{"compound": "GeSi3O8", "space_group": "C2", "system": "+0.5% biaxial strain in the (001) plane", "method": "GLLB-SC", "electron effective mass m* [mₑ]": 0.72}
{"compound": "orthorhombic Al4PAs2Sb", "space_group": "Pmm2, No. 25", "method": "DFT-r2SCAN", "electron effective mass m* [mₑ]": 0.29}
{"compound": "LaScBr4Cl2", "space_group": "Pm", "system": "+0.75% uniaxial strain along [001]", "method": "DFT-PBEsol", "remark": "doubtful: it relaxed to a cell whose proportions differ from the given one's by over 8%", "electron effective mass m* [mₑ]": 1.91}
{"compound": "KBaI3", "space_group": "Pnma", "method": "DFT-PBE", "electron effective mass m* [mₑ]": 0.33}
{"compound": "Li2AgAl3O6", "space_group": "C2/m", "method": "PBE+D3(BJ)", "electron effective mass m* [mₑ]": 0.45}
{"compound": "tetragonal BaSrHfSnO6", "space_group": "P4_2/mmc, No. 131", "method": "DFT-PBE", "electron effective mass m* [mₑ]": 0.36}
{"compound": "monoclinic Cd3ZnS2Se2", "space_group": "Pm, No. 6", "system": "ε_biax = -1.2% in the (001) plane", "method": "DFT-PBEsol", "electron effective mass m* [mₑ]": 0.09}
{"compound": "orthorhombic Ba3Ti2O7", "space_group": "Fmm2, No. 42", "system": "(001) in-plane biaxial strain of +2%, no out-of-plane cell relaxation", "method": "DFT-PBE", "electron effective mass m* [mₑ]": 1.15}